Calculated properties

r²SCAN gives CsK3Zn2H8 (P-3m1) a shortest Zn–H bond length of 1.62 Å, a shortest K–H bond length of 2.49 Å and a shortest Cs–H bond length of 2.96 Å. r²SCAN gives Ca2Pd5Zn12 (R-3m) a shortest Pd–Zn bond length of 2.56 Å, a NN Pd–Pd separation of 2.69 Å and a shortest Ca–Pd bond length of 2.97 Å. r2SCAN+rVV10 gives monoclinic NaPH$_{2}$Se$_{2}$ (C2/m) a shortest P–H bond length of 1.42 Å, a shortest P–Se bond length of 2.15 Å and a shortest Na–H bond length of 2.93 Å. r²SCAN predicts that SrO (P63/mmc) has a shortest Sr–O bond length of 2.47 Å.